Simulation summary

We ran r2SCAN linear response on CuGdKO<sub>3</sub> [C2/m, no. 12] and found that its Curie-Weiss temperature by linear response is -14 K and its mean-field Néel temperature by linear response is 458 K.